Simulation summary

Formula  Case  Method  Remark  Result
c-Si  complex of substitutional zinc and interstitial iron, charge 0, spin 2, about Cs symmetry, nucleus: Si with 4 Si at 2.36 to 2.40 Å and 1 Fe at 2.91 Å, 2.91 Å from the atom with the most spin, mean of 2 alike  PBEsol on HSE06 geometries  -  net spin on the atom (in its Voronoi cell) 0.011 electrons
4H-SiC  complex of nitrogen at the carbon position and interstitial oxygen, 4H polytype, charge 0, spin 1/2, on the quasi-cubic site of C, about Cs symmetry, nucleus: Si with 4 C at 1.88 to 1.89 Å, 2.71 Å from the atom with the most spin, mean of 2 alike  PBEsol on HSE06 geometries  this charge is never the stable one  net spin on the atom (in its Voronoi cell) 0.039 electrons
m-HfO2  phosphorus at the oxygen position, charge 0, spin 1/2, on the O site with 3 Hf at a mean 2.08 Å, about C1 symmetry, nucleus: Hf with 6 O at 2.06 to 2.28 Å and 1 P at 2.45 Å, 2.45 Å from the atom with the most spin  hybrid DFT (HSE06)  this charge is never the stable one  net spin on the atom (in its Voronoi cell) 0.054 electrons; net s spin on the atom (in its PAW sphere) 0.002 electrons; net p spin on the atom (in its PAW sphere) 0.004 electrons; net d spin on the atom (in its PAW sphere) 0.035 electrons